Within HSE06-D3(BJ)//r2SCAN+rVV10 with a ωB97M-V cluster correction, the etch step (*O)SiF3 + PF5(g) → *OPF4 + SiF4(g) (PF5 breaking the last Si-O back bond; once the site has reacted with 2 HF) on hydroxylated (101) face of α-cristobalite (SiO2) bearing 4.9 Q³ silanols per nm² (1.63 nm² cell) (remark: r2SCAN+rVV10 missed its lab check on barriers) is found to have an activation barrier relative to the adsorbed reactants of 1.80 eV, an E(TS) − E(separated reactants) of 1.46 eV, a reverse activation barrier with respect to the adsorbed final state of 1.85 eV and a maximum energy increase from any state to any later state along the reaction path, counting desorption of 1.80 eV.
Chlorine trapped by the aluminum vacancy in trinickel aluminide (Ni3Al) in Pm-3m, no. 221 (Cl next to 12 Ni, including the vacancy's formation, Cl taken from HCl with release of H2, removed Al referred to the pure element) was studied in RPBE on rescaled r2SCAN geometries (remark: not checked against measurements; run without spin, though r2SCAN would give the crystal moments), where its solution energy E_sol excluding zero-point energy equals 5.12 eV and its solution energy with zero-point vibrational energy (ZPVE) evaluated at the r2SCAN level equals 5.10 eV.
Within HISS + transition-state theory with r2SCAN prefactors, oxygen vacancy (V_O) in amorphous gallium zinc oxide with Ga:Zn = 1:2 (mean over sites) (remark: a learned potential made the glass; not checked against measurements) is found to have a log10 of the vacancy jump rate in Hz at 100 °C, lowest-barrier jump, charge state +2 of 2.2, a log10 of the vacancy jump rate in Hz at 250 °C, lowest-barrier jump, charge state +2 of 5.4 and a log10 of the vacancy jump rate in Hz at 400 °C, lowest-barrier jump, charge state +2 of 7.1.
Within r2SCAN+rVV10, calcium-doped HfO2 in the polar Pca2_1 phase, Ca on 3.12% of cation sites with compensating V_O on 1.56% of O sites ((111) film at +2% biaxial strain, one quasi-random Hf31CaO63 cell, uniform polarization reversal through the tetragonal structure) (remark: the tetragonal structure is no minimum here, so the path may pass by others) is found to have a mean anion displacement relative to the cations of 0.494 Å and a mean effective charge of an anion over its switching displacement of -1.94 e.
Within DFT-HSE06, monoclinic (P21/c) ZrO2 where Al and Y occupy 6.25% and 6.25% of the cation sites and compensating vacancies occupy 3.12% of the O sites (stress-free, one quasi-random Zr28Al2Y2O62 cell) (remark: not checked against measurements) is found to have a shortest pseudocubic lattice parameter of 5.176 Å, a pseudocubic lattice parameter bpc, with apc ≤ bpc ≤ cpc of 5.180 Å and a long-axis lattice parameter of the pseudocubic cell of 5.321 Å.
Within DFT-r2SCAN, an O atom (bonded to 1 In, 1 Ga and 1 Zn; 3.39 Å from the defect) at an O vacancy (charge 0; the missing O was bonded to 2 In, 1 Ga and 1 Zn; nearest metals In at 1.4 Å, Ga at 1.6 Å, In at 2.5 Å, Zn at 2.6 Å and Ga at 3.7 Å) in amorphous oxide with a metal composition of In:Ga:Zn = 1:3:2 (remark: not checked against measurements; a learned potential made the glass; with the core hole its sign may differ) is found to have an O 1s binding energy shift in the initial-state approximation, relative to the O mean in the pristine film of -0.02 eV and an initial-state O 1s core-level shift (CLS) from the same atom's binding energy in the pristine structure of 0.14 eV.
Within ωB97M-V/C-PCM//B3LYP-D4, the wet-etch step in which HF in water breaks the Si-O bond of Si(OH)3-OGe(OH)3 (cluster model of the oxide formed on SiGe) (3 further explicit waters, etchant at 1 mol/L, associative path) (remark: this method missed its lab check) is found to have a relative Gibbs energy of the post-reaction complex (25 °C, separated reactants as zero) of 4.7 kJ mol⁻¹.
the gas-phase dissociative ionization e⁻ + InEt2(hmds) → InEt2 + hmds⁺ (rearranged) + 2 e⁻ (hmds: bis(trimethylsilyl)amido) was studied in PBE0-D3(BJ)//ωB97X-D3(BJ) (remark: not checked against measurements), where its thermodynamic threshold (T = 0 K) equals 9.12 eV.
Within ωB97X-D3(BJ), the first-order saddle point on the gas-phase ligand-exchange pathway from ScBr3 + SiH2Cl2 to ScBr2Cl + SiH2BrCl (singlet path) is found to have a length of the developing silicon–bromine bond of 2.60 Å and a BO_Mayer(Si–Br) of the forming bond of 0.56.
Within transition-state theory with Eckart tunneling on PBE0-D3(BJ)//ωB97X-D3(BJ), the gas-phase reaction Hf(N(CH3)2)4 + cyclo[NHSiH2NHSiH2] → Hf(NHSiH2NHSiH2N(CH3)2)(N(CH3)2)3 (second reactant: a molecular model of a silazane ring of two Si; surface modeled: silicon nitride) (remark: not checked against measurements; a structure keeps a stray imaginary mode; overstated, as the saddle lies below the reactants) is found to have a log10 of the high-pressure-limit rate constant (cm³ molecule⁻¹ s⁻¹) at 100 °C of -9.6, a log10 of the high-pressure-limit rate constant (cm³ molecule⁻¹ s⁻¹) at 200 °C of -9.8, a log10 of the high-pressure-limit rate constant (cm³ molecule⁻¹ s⁻¹) at 300 °C of -10.7 and a log10 of the high-pressure-limit rate constant (cm³ molecule⁻¹ s⁻¹) at 400 °C of -11.5.
an intermediate of the gas-phase reaction HfCp2Cl2 + HOSiH2OSiH2OH → Hf(OSiH2OSiH2OH)CpCl2 + CpH (singlet, whose only reacting bonds are the old H-O and the new Hf-O and the new H-C; path: direct proton transfer from the second OH; second reactant: a molecular model of a pair of neighbouring silanols; surface modeled: silica) was studied in PBE0-D3(BJ)//ωB97X-D3(BJ) (remark: not checked against measurements), where its ΔH(298 K) relative to separated reactants equals -61.2 kJ mol⁻¹.
Within rev-vdW-DF2, AlHMe2 adsorbed on bare Cu(111) (coverage 1.14 per nm², intact) is found to have a d_min(H_ads-Cu_surf) of 1.61 Å.
the short-circuited Al/KNbO3/Al heterostructure (tetragonal P4mm film, all layers (001)-oriented) (17 cation planes thick, ending in KO, fcc Al strained to fit the film, abrupt single-domain model) was studied in r2SCAN+rVV10 (remark: not checked against measurements; an electrode reconstructed; sensitive to the k-mesh; carriers spilled into the film in r2SCAN+rVV10, so barriers and fields reflect a pinned band edge, not the interface), where its electric flux density D at mid-thickness of the film equals 20.0 μC/cm2.
V_As-H_i in gallium(III) arsenide (GaAs) (charge -1, spin 1/2, about C1 symmetry, nucleus: Ga with 1 H at 1.58 Å and 3 As at 2.44 to 2.47 Å, 3.92 Å from the atom with the most spin) was studied in PBEsol on HSE06 geometries (remark: this charge is never the stable one; the isotropic part lacks core polarization), where its gallium-69 contact hyperfine constant equals 103 MHz and its Ga-69 dipolar hyperfine constant A_dip (A∥ = A_iso + 2A_dip) equals 6.72 MHz.
Within DFT-HSE06, an N vacancy near the interface of Si3N4 on the polar faces of Al0.25Ga0.75N (1.2 Å into the amorphous Si3N4 from interface 1, the metal face, (0001), of Al0.25Ga0.75N against Si3N4, at a site bonded to 1 Ga + 2 Si) (remark: one site in one model; a metastable level; this method missed its lab check) is found to have a +3/+2 CTL relative to the Al0.25Ga0.75N VBM of 1.35 eV, an E_CBM(Al0.25Ga0.75N) − ε(+3/+2) of 2.37 eV, a thermodynamic transition level ε(+3/+2) relative to the valence band maximum of amorphous Si3N4 of 0.66 eV and a (+3/+2) charge transition level below the CBM of amorphous Si3N4 of 3.78 eV.
Within RPBE//rev-vdW-DF2, the conversion of adsorbed MoO(NH)Cl3 to adsorbed MoO(HCl)NCl2 on Mo/N-terminated β-Mo2N(001) (remark: no saddle was found on the path; the top lies below the separated reactants or products) is found to have a barrier along the proposed path, relative to the adsorbed reactant of 1.14 eV.